DFT results

When the (010) surface of Pt3Si (space group C2/m) (7.8 Å film) is calculated with HSE, the DOS near EF (about ±0.2 eV) is 0.388 states/eV per atom. When the (100) BaPd2P4 surface (space group I4/mmm) (6.8 Å thick) is calculated with r2SCAN+rVV10 (remark: doubtful: it includes the strain energy of another functional's geometry), the γ_surf is 0.8 J/m^2. We ran r²SCAN on Sn substituting for In in Cu4In (space group C2/c) (1 in 6) and found that its a-axis lattice constant is 6.659 Å, its length of lattice vector b is 12.53 Å, its lattice parameter c is 4.067 Å, its average distance from the impurity site to the 13 nearest atoms is 2.749 Å and its change in cell volume per atom is 0.136 %. When the (100) surface of ZrTi2GeO8 (space group Cmm2) (9.7 Å film) is calculated with r2SCAN+rVV10, the valence band maximum below the vacuum level is 7.7 eV. When a (110) film of FeP4 (roughly 9 angstroms thick) is calculated with HSE, the valence band maximum below the vacuum level is 5.9 eV. When V3Ir4Al8 (space group Pm-3m) is calculated with GGA-PBEsol, the DOS near EF (about ±0.4 eV) is 0.614 states/eV per atom, the spin polarisation near the Fermi level is 56.97 % and the maximum atom-resolved spin moment is 1.762 μ_B. When Ca2Mg10AlIn2Ga (space group C2) is calculated with HISS (remark: doubtful: the cell and its end members may not have kept one structure), the E_mix (ref. CaMg5InGa and CaMg5AlIn, both C2/c) is 1.823 meV/atom. When the (110) LiZrRhPb surface (space group F-43m) (9.2 Å thick) is calculated with HISS+SOC, the EA is 2.9 eV. When the (010) surface of Ti2WCu4Al (space group P21/m) (6.7 Å film) is calculated with AM05 (remark: doubtful: it includes the strain energy of another functional's geometry), the γ_surf is 2.3 J/m^2. When BaPt4In (space group F-43m) is calculated with r2SCAN+SOC (remark: doubtful), the DOS near EF (about ±0.4 eV) is 0.390 states/eV per atom. When a neutral Li-on-Y antisite in Li2YScSe4 (space group P2/m) (32-atom cell) is calculated with HSE, the computed largest energy gap near the Fermi level is 2.230 eV and the computed energy gap between occupied and unoccupied states is 0.000 eV. When a lead-on-magnesium substitution in spinel Mg2GeO4 (sublattice concentration 1/16) is calculated with HSE, the computed largest energy gap near the Fermi level is 3.103 eV and the computed energy gap between occupied and unoccupied states is 3.103 eV. When Mg2GeO4 (spinel, Fd-3m) is measured, the optical gap is 5.1 eV (film, spectroscopic ellipsometry). When an aluminum-on-ruthenium substitution (site 1 of 2) in 9R-BaRuO3 (sublattice concentration 1/6) is calculated with rev-vdW-DF2, the DOS near EF (about ±0.4 eV) is 0.569 states/eV per atom. When Ti4MoBi (space group C2/m) is calculated with GGA-PBEsol, the V/N is 17 Å^3/atom. We ran GGA-PBEsol on CaFeGe2O6 (space group C2/c) and found that its V/N is 12 Å^3/atom. We ran r²SCAN on the neutral nitrogen vacancy (site 3 of 3) in Hf5TiN5 (space group C2/m) (33-atom host supercell, chemical potentials taken from the elemental phases) (remark: doubtful) and found that its defect formation enthalpy ΔHf is 3.9 eV. We ran r²SCAN on Co2AgZn9 (space group P4/mmm) and found that its a-axis lattice constant is 3.755 Å and its lattice parameter c is 11.23 Å. When an iridium-on-platinum substitution in LiLaPtSn (space group F-43m) (sublattice concentration 1/8) is calculated with r²SCAN, the a-axis lattice constant is 6.945 Å, the average distance from the impurity site to the 8 nearest atoms is 2.982 Å and the change in cell volume per atom is -0.055 %. When In substituting for Ir in IrNi3 (space group P4/mmm) (1 in 8) is calculated with GGA-PBEsol, the DOS near EF (about ±0.4 eV) is 1.667 states/eV per atom, the spin polarisation near the Fermi level is -17.71 %, the total spin moment per cell is 7.332 μ_B and the maximum atom-resolved spin moment is 0.550 μ_B. We ran GGA-PBEsol on Ta3Mo3Si8 (space group Amm2) and found that its DOS near EF (about ±0.4 eV) is 0.322 states/eV per atom and its E_mix (ref. Mo3Si4 and Ta3Si4, both I4/mmm) is 3.460 meV/atom. When the neutral carbon vacancy (site 2 of 2) in V8GaC4 (space group P-1) (26 atoms/cell) is calculated with HSE, the DOS near EF (about ±0.4 eV) is 0.500 states/eV per atom. When Y2PdGa7 (space group C222) is calculated with r2SCAN+rVV10+SOC, the DOS near EF (about ±0.4 eV) is 0.285 states/eV per atom. When the (10-10) Pd5Zn surface (space group P-62m) (8.2 Å thick) is calculated with GGA-PBEsol, the γ_surf is 2.0 J/m^2. When Hf3Co2Au3 (space group P-62m) is calculated with PET-OMat-S (machine-learned potential), the ΔHf is -0.5 eV/atom.